Computed values

## ordered AlAs0.6P0.4 in R3m, rhombohedral
WC results
effective mass of electrons: 0.31 m₀

## In2BaO4 in Fd-3m, cubic
r²SCAN results
effective mass of electrons: 0.31 m₀